Crystal	Functional	Plasma energy [eV]	Root mean square Fermi speed [×10⁶ m/s]	States of both spins at Fermi level [per eV per atom]	Electron phonon coupling lambda	Transport electron phonon coupling	Phonon energy below which half of the transport coupling lies [meV]
L12 Ru$_3$Nb	r2SCAN meta-GGA	8.1	0.61	0.99	0.81	0.78	17